Computed values

We ran HISS on Co on the Hf site in monoclinic HfO₂ (overall spin moment 3 μB when the defect charge is +2, 2 μB when it is +1, metastable arrangement when it is +1) (remark: the same atoms are lower as another defect; the spin is unsure; a lower electronic state was found; such values missed their lab check) and found that its emission width at 0 K (electron capture at charge +2) is 0.48 eV.